* cubic CuBr(100) on cubic GaP(100), lattice match 2: DFT-HSE06 (remark: not checked against measurements) band offset VBM(CuBr) − VBM(GaP) 0.59 eV, band offset CBM(CuBr) − CBM(GaP) 0.55 eV
* rhombohedral LiRhO<sub>2</sub>(0001) on cubic HfO<sub>2</sub>(111): r²SCAN+rVV10 with HSE06 band edges band offset VBM(LiRhO<sub>2</sub>) − VBM(HfO<sub>2</sub>) 3.61 eV, band offset CBM(LiRhO<sub>2</sub>) − CBM(HfO<sub>2</sub>) 1.56 eV
* ErAs on O-terminated diamond(111): r²SCAN with HSE06 band edges (remark: this method failed its lab check; 4f levels left out) n-type Schottky barrier 4.22 eV, p-type Schottky barrier 1.07 eV
* Fe(110) on HfO2(210) (polar orthorhombic hafnia structure): r²SCAN+rVV10 interfacial separation 1.54 Å
* TiAl(101)/BeAl<sub>2</sub>O<sub>4</sub>(101) stack: r²SCAN+rVV10 (remark: this method failed a lab check: a work of adhesion's change between two substrates) W<sub>sep</sub> 2.03 J m⁻², metal–substrate work of adhesion W<sub>a</sub> (not exceeding 2σ_metal) 2.03 J m⁻², wetting angle 90 degrees
* a-Al<sub>2</sub>O<sub>3</sub> with a CdPt overlayer: DFT-r2SCAN (remark: a learned potential made the glass; this method failed a lab check: effective work function on HfO₂) EWF 4.433 eV
* cubic ZnSe(100) on cubic AlAs(100), lattice match 2: DFT-HSE06 band offset VBM(ZnSe) − VBM(AlAs) -0.17 eV [measured: the interface of AlAs with ZnSe: valence band offset 0.2 eV (in size, (001) face, Se-rich interface)]
* rhombohedral Bi<sub>4</sub>Se<sub>3</sub>(0001) on top of cubic MgO(100): r²SCAN+rVV10 with HSE06 band edges (remark: this method failed a lab check: a barrier's change between two metals on one substrate) n-type Schottky barrier 4.33 eV, p-type Schottky barrier 2.36 eV
* F-43m AlAs(110) on F-43m BN(110): r²SCAN+rVV10 with HSE06 band edges band offset VBM(AlAs) − VBM(BN) 1.85 eV, band offset CBM(AlAs) − CBM(BN) -1.96 eV
* MgTe/CdSe<sub>1−x</sub>Te<sub>x</sub> (x = 0.5) heterojunction grown on CdTe(001): HSE06+SOC band offset CBM(CdSe<sub>0.5</sub>Te<sub>0.5</sub>) − CBM(MgTe) -1.422 eV, band offset VBM(MgTe) − VBM(CdSe<sub>0.5</sub>Te<sub>0.5</sub>) -0.435 eV, computed E<sub>g</sub>(MgTe) 2.935 eV, computed E<sub>g</sub>(CdSe<sub>0.5</sub>Te<sub>0.5</sub>) 1.078 eV
* TaN(10-11) [P-6m2]/tetragonal CaGeN<sub>2</sub>(110): r²SCAN+rVV10 (remark: this method failed a lab check: work of separation) W<sub>sep</sub> 3.57 J m⁻²
* AlAs<sub>1−x</sub>P<sub>x</sub> (x = 0.625)/In<sub>0.125</sub>Ga<sub>0.875</sub>As<sub>0.5625</sub>P<sub>0.4375</sub> heterojunction grown on GaP(001): HSE06+SOC band offset CBM(In<sub>0.125</sub>Ga<sub>0.875</sub>As<sub>0.5625</sub>P<sub>0.4375</sub>) − CBM(AlAs<sub>0.375</sub>P<sub>0.625</sub>) 0.528 eV, band offset VBM(AlAs<sub>0.375</sub>P<sub>0.625</sub>) − VBM(In<sub>0.125</sub>Ga<sub>0.875</sub>As<sub>0.5625</sub>P<sub>0.4375</sub>) -0.767 eV, computed E<sub>g</sub>(AlAs<sub>0.375</sub>P<sub>0.625</sub>) 1.904 eV, computed E<sub>g</sub>(In<sub>0.125</sub>Ga<sub>0.875</sub>As<sub>0.5625</sub>P<sub>0.4375</sub>) 1.666 eV
* Rh(111)/GaPO<sub>4</sub>(01−12) stack: r²SCAN+rVV10 interfacial separation 2.03 Å
* GaN(0001) covered by MgGa<sub>2</sub>: DFT-r2SCAN interfacial energy γ 0.97 J m⁻²
* Nb(110) on HfO2(001) (baddeleyite structure): r²SCAN+rVV10 interfacial separation 1.47 Å
* InAs(110) covered by TiB<sub>2</sub>: r²SCAN with HSE06 band edges (remark: this method failed a lab check: a barrier's change between two contacts on one III–V crystal; this method failed a lab check: a barrier's change between two nitrides or other such compounds on Si or Ge) n-type Schottky barrier -0.43 eV, p-type Schottky barrier 0.68 eV
* AlN(0001) covered by HfN: DFT-r2SCAN interfacial energy γ 0.75 J m⁻²
* cubic ZnSe(110)/tetragonal BaSrTi<sub>2</sub>O<sub>6</sub>(100) [perovskite (110)]: r²SCAN+rVV10 W<sub>sep</sub> 0.89 J m⁻², shortest film–substrate distance 2.01 Å, interface dipole 1.86 eV
* orthorhombic YGe(010)/hexagonal NbAu<sub>2</sub>(11-20): r²SCAN+rVV10 W<sub>sep</sub> 2.98 J m⁻², shortest film–substrate distance 2.51 Å, interfacial contact potential -0.79 eV
* tetragonal Hf<sub>3</sub>Si<sub>2</sub>(100) on top of hexagonal CdS(11-20): r²SCAN+rVV10 with HSE06 band edges (remark: this method failed a lab check: a barrier's change between two metals on one substrate) n-type Schottky barrier -0.14 eV, p-type Schottky barrier 2.33 eV
* cubic LiCl(100) on cubic In<sub>2</sub>O<sub>3</sub>(100): r²SCAN+rVV10 with HSE06 band edges band offset VBM(LiCl) − VBM(In<sub>2</sub>O<sub>3</sub>) 0.04 eV, band offset CBM(LiCl) − CBM(In<sub>2</sub>O<sub>3</sub>) 5.33 eV
* Ir(001)/BiOCl(001) stack: r²SCAN+rVV10 with HSE06 band edges n-type Schottky barrier 0.19 eV
* P-4m2 AlInAs2(112) [zincblende (110)] on I-42d AgInS2(110), fit 3: r²SCAN+rVV10 with HSE06 band edges (remark: not checked against measurements) band offset VBM(AlInAs<sub>2</sub>) − VBM(AgInS<sub>2</sub>) 0.80 eV, band offset CBM(AlInAs<sub>2</sub>) − CBM(AgInS<sub>2</sub>) 0.74 eV
* Ba<sub>x</sub>Sr<sub>1−x</sub>HfO<sub>3</sub> (x = 0.5)/PbSnO<sub>3</sub> heterojunction grown on PbHf<sub>0.75</sub>Sn<sub>0.25</sub>O<sub>3</sub>(001): a dielectric-dependent hybrid+SOC (remark: this method failed a lab check: barrier for electrons) band offset CBM(PbSnO<sub>3</sub>) − CBM(Ba<sub>0.5</sub>Sr<sub>0.5</sub>HfO<sub>3</sub>) -2.116 eV